Simulation summary

r²SCAN predicts that ZnP2O6 in C2/c has an electronic permittivity by r2SCAN of 2.66.

r²SCAN gives PaVO5 in Pnma an electronic permittivity by r2SCAN of 3.86.

r²SCAN gives CaHg2Cd3F12 in Pmm2 an electronic permittivity by r2SCAN of 2.78.

r²SCAN predicts that Lu2HfO4Se in R-3m has an electronic permittivity by r2SCAN of 5.21.